Compound; Space group; Theory; Remark; Hole effective mass (harmonic mean over directions) [m_0]
GaBr2I; C2/m, no. 12; r2SCAN meta-GGA; doubtful; 8.267